DFT results

Q: What does DFT (LDA) give for MoRu2Cu (space group P4/mmm) (remark: doubtful: it includes the strain energy of another functional's geometry)?
A: The E_f is 0.17 eV/atom.

Task: estimate the PBEsol+DMFT result for Ta2RuAl3 (space group P6_3/mmc).
Answer: calculated band gap 0.00 eV

Task: estimate the PET-OMat-S (machine-learned potential) result for BaSr3I4Br4 (space group Pm).
Answer: bulk modulus B0 26 GPa

Q: What does DFT-HSE06 give for Zn5S3SeTe (space group R3m)?
A: The atomic volume is 22.3 A^3/atom.